{"formula": "rutile CrO₂", "sg": "P4₂/mnm", "case": "neutral chromium vacancy (V_{Cr}), supercell of 24 atoms", "xc": "DFT-PBEsol", "density of states within about 0.4 eV of the Fermi energy [states/eV per atom]": 0.378, "spin polarization near the Fermi level [%]": 77.54, "net μ_spin per cell [Bohr magnetons]": 9.999, "maximum site-projected spin moment [Bohr magnetons]": 1.453}
{"formula": "ZrN", "sg": "P6₃/mmc", "case": "neutral hydrogen interstitial (Hᵢ), supercell of 36 atoms", "xc": "DFT-PBEsol", "density of states within about 0.4 eV of the Fermi energy [states/eV per atom]": 0.248}
{"formula": "Ta₃Ge₅Si", "sg": "C2", "xc": "DFT-PBEsol", "density of states within about 0.4 eV of the Fermi energy [states/eV per atom]": 0.319}
{"formula": "PtSSe", "sg": "P2₁/m", "case": "phosphorus replacing selenium (P_{Se}), 25% P-doped", "xc": "rSCAN", "remark": "doubtful: the average over energy may be far from the value at the Fermi level itself, and can even change the other way", "density of states within about 0.4 eV of the Fermi energy [states/eV per atom]": 0.182}
{"formula": "NaAlSi", "sg": "P4/nmm", "case": "Mg substituting for Na, 6.25% Mg", "xc": "DFT (r2SCAN)", "density of states within about 0.4 eV of the Fermi energy [states/eV per atom]": 0.117}
{"formula": "Sc₃BIn", "sg": "R-3m", "xc": "TPSS", "remark": "doubtful", "density of states within about 0.4 eV of the Fermi energy [states/eV per atom]": 0.811}
{"formula": "Li₂CuS₂", "sg": "Pmm2", "xc": "PW91", "density of states within about 0.4 eV of the Fermi energy [states/eV per atom]": 0.530}
{"formula": "Nb₆C₂N", "sg": "P312", "xc": "DFT-PBEsol", "density of states within about 0.4 eV of the Fermi energy [states/eV per atom]": 0.403, "alloy formation enthalpy from the P-31m parent compounds Nb₂N and Nb₂C [meV/atom]": -12.34}